compound; space group; theory; result; experimental value
monoclinic Al3In2P3Sb2; Cm; PET-OMAD-S (machine-learned potential); lowest optical phonon at the zone centre (negative if imaginary) 55.21 cm⁻¹; -
ZrO2; P42/nmc; LDA; "lowest optical phonon at the zone centre (negative if imaginary) 144.9 cm⁻¹; mean electronic relative permittivity 5.613; long-wavelength refractive index (mean over directions) 2.369; birefringence (extraordinary less ordinary index) -0.106"; "electronic permittivity 4.9 (tetragonal, average over directions); ZrO2 (baddeleyite, P21/c): size of the birefringence 0.07 (single crystal, at 589 nm); ZrO2 (tetragonal, P42/nmc): refractive index 2.05 (film, visible region, approximate)"
A15 Zr3Sn; Pm-3n; SevenNet-0 (machine-learned potential); lowest optical phonon at the zone centre (negative if imaginary) 57.36 cm⁻¹; -
half-Heusler MgCuSn; -; r2SCAN; lowest optical phonon at the zone centre (negative if imaginary) 163.2 cm⁻¹; -